DFT results

Calculations on an iodine-for-selenium substitution in ordered CdTe0.75Se0.25 [P-43m, cubic] (1/4 substitution) with MACE-MPA-0 (machine-learned potential) yield a substitution energy E_sub of 0.39 eV.

Calculations on an indium-for-cadmium substitution (site 2 of 2) in magnesium cadmium sulfide MgCd2S3 [P63mc, hexagonal] (1/12 substitution) with r²SCAN yield a substitution energy E_sub of 1.19 eV.

With LDA, we obtain for Ge substituting for In in InAlN2 [I-42d] (under +1.2% of biaxial strain in the (001) plane (on the ordered crystal's own axes), 1 in 8) (remark: doubtful: it includes the strain energy of another functional's geometry) a substitution energy E_sub of 0.93 eV.

With SCAN, we obtain for Zn substituting for Cu in Au3Cu [Pm-3m] (1 in 8) (remark: doubtful: it includes the strain energy of another functional's geometry) a substitution energy E_sub of -0.41 eV.

Calculations on a manganese-for-rhenium substitution in rhenium carbide Re2C [P63/mmc, hexagonal] (1/16 substitution) with PBEsol yield a substitution energy E_sub of 0.26 eV.

Calculations on a phosphorus-for-sulfur substitution (site 3 of 3) in ordered MoS1.5Se0.5 [P3m1, trigonal] (1/12 substitution) with PBE+D3(BJ) yield a substitution energy E_sub of 1.63 eV.

With PET-OMat-S (machine-learned potential), we obtain for Cd substituting for In (next to 3 As and 1 P) in In3P2As [P3m1] (1 in 12) a substitution energy E_sub of 0.70 eV.

With MACE-MPA-0+D3(BJ) (machine-learned potential), we obtain for a carbon-for-nitrogen substitution (next to 6 Y) in yttrium aluminum nitride Y3AlN4 [R-3m, rhombohedral] (1/16 substitution) a substitution energy E_sub of 3.89 eV.

With PET-OMat-S (machine-learned potential), we obtain for Hg substituting for Al (4-fold site) in MgAl2O4 [R3m] (1 in 8) a substitution energy E_sub of 7.62 eV.

Calculations on a tantalum-for-titanium substitution in lead niobium titanium oxide Pb2NbTiO6 [P4/mmm, tetragonal] (1/4 substitution) with LDA (remark: doubtful) yield a substitution energy E_sub of 1.12 eV.

Calculations on Sn substituting for Si in PdSi [P213] (1 in 16) with PBE yield a substitution energy E_sub of 0.30 eV.

With PBE, we obtain for Si substituting for Ga (site 2 of 4) in InGa4N5 [R3m] (1 in 12) a substitution energy E_sub of -0.30 eV.

With PBE+D3(BJ), we obtain for a tungsten-for-niobium substitution in SbNbS4 [P-6m2, hexagonal] (1/4 substitution) a substitution energy E_sub of 0.96 eV.

With PET-MAD-S 1.6 (machine-learned potential), we obtain for an aluminum-for-tin substitution in SnSi2Ge3 [P3m1, trigonal] (1/4 substitution) a substitution energy E_sub of -0.37 eV.

With r²SCAN, we obtain for a silicon-for-arsenic substitution (next to 2 Ga and 2 In) in In3GaAs3Bi [Amm2, orthorhombic] (1/12 substitution) a substitution energy E_sub of 1.02 eV.

Calculations on O substituting for N (site 3 of 3) in Zr6CN5 [P2/m] (1 in 10) with PBEsol yield a substitution energy E_sub of -1.57 eV.

Calculations on a carbon-for-nitrogen substitution (next to 3 In and 3 Ti) in titanium indium nitride Ti2InN3 [P-3m1, trigonal] (1/12 substitution) with PBE (remark: doubtful: it includes the strain energy of another functional's geometry) yield a substitution energy E_sub of 2.14 eV.

Calculations on an antimony-for-magnesium substitution (site 3 of 3) in cadmium magnesium telluride CdMg5Te6 [C2, monoclinic] (1/15 substitution) with PBE (remark: doubtful: it includes the strain energy of another functional's geometry) yield a substitution energy E_sub of 2.22 eV.

With rev-vdW-DF2, we obtain for a tin-for-aluminum substitution (site 2 of 2) in ordered Al0.75In0.25 [I4/mmm, tetragonal] (1/24 substitution) a substitution energy E_sub of 0.41 eV.

Calculations on an antimony-for-sulfur substitution in a sheet of ZrSSe (1/12 substitution) with LDA (remark: doubtful: it includes the strain energy of another functional's geometry) yield a substitution energy E_sub of 3.10 eV.

Calculations on a boron-for-silicon substitution (site 4 of 5) in tin silicide SnSi13 [R3, rhombohedral] (1/26 substitution) with PBEsol yield a substitution energy E_sub of 0.76 eV.

With SevenNet-0 (machine-learned potential), we obtain for an antimony-for-tellurium substitution in 2H-WTe2 (1/16 substitution) (remark: doubtful: it includes the strain energy of another functional's geometry) a substitution energy E_sub of 0.52 eV.

With LDA, we obtain for S substituting for As (site 6 of 7) in In4Al4As7Sb [Pm] (1 in 14) (remark: doubtful: it includes the strain energy of another functional's geometry) a substitution energy E_sub of -0.27 eV.

Calculations on Ba substituting for K in CsKH2F4 [I422] (1 in 4) with SevenNet-0 (machine-learned potential) yield a substitution energy E_sub of -1.94 eV.

Calculations on P substituting for Se (next to 1 Mg and 3 Zn) in MgZnSe2 [P3m1] (under -0.8% of biaxial strain in the (0001) plane, 1 in 18) with MACE-MPA-0 (machine-learned potential) yield a substitution energy E_sub of 1.51 eV.

With PBEsol, we obtain for a copper-for-zinc substitution (next to 1 Se and 3 Te) in ordered Cd0.5Zn0.5Se0.5Te0.5 [P1, triclinic] (1/6 substitution) a substitution energy E_sub of 1.04 eV.

Calculations on an iodine-for-tellurium substitution (next to 1 Hf and 2 Zr) in a sheet of hafnium zirconium niobium telluride HfZrNbTe6 (1/18 substitution) with PBE (remark: doubtful: it includes the strain energy of another functional's geometry) yield a substitution energy E_sub of -0.22 eV.

Calculations on an indium-for-magnesium substitution in ordered MgGa0.5Al1.5O4 [C2/m, monoclinic] (1/4 substitution) with PBE+D3(BJ) (remark: doubtful: it includes the strain energy of another functional's geometry) yield a substitution energy E_sub of 6.05 eV.

With PBE+D3(BJ), we obtain for an aluminum-for-tin substitution in alpha-SnO [P4/nmm, tetragonal] (1-in-16 doping, with -0.75% equibiaxial strain parallel to (001)) a substitution energy E_sub of -1.22 eV.

With PBEsol, we obtain for an iron-for-cobalt substitution (next to 9 Co and 3 Pd) in Co5Pd intermetallic [R32, rhombohedral] (1/20 substitution) a substitution energy E_sub of 0.04 eV.

With PET-OMAD-S (machine-learned potential), we obtain for a tin-for-germanium substitution in Si4C3Ge [Amm2, orthorhombic] (1/4 substitution) a substitution energy E_sub of 2.24 eV.

With SevenNet-0 (machine-learned potential), we obtain for a bromine-for-tellurium substitution in ordered Hg0.5Zn0.5Se0.5Te0.5 [P3m1, trigonal] (1/9 substitution) a substitution energy E_sub of -0.81 eV.